First-principles data

Calculations on a surface Ir atom (bonded to 9 Ir, and to F of the adsorbate; level with the adsorbate-free surface's top heavy atom; one of 3 alike) beside the adsorbed product of the step MoF6 → MoF5* + F* on bare (111)-oriented iridium surface (0.98 nm⁻² coverage) with r²SCAN ΔSCF on r²SCAN+rVV10 geometries (remark: its lab check passed, but had no case like this; the product may have lower forms) yield an Ir 4f7/2 core-level binding energy relative to EF (calibrated against one experimental peak) of 60.70 eV, an EB(Ir 4f7/2) − EB(substrate Ir 4f7/2) of -0.11 eV, an Ir 4f7/2 initial-state shift vs. the substrate line of -0.12 eV and an Ir 4f7/2 final-state shift vs. the substrate line of 0.01 eV.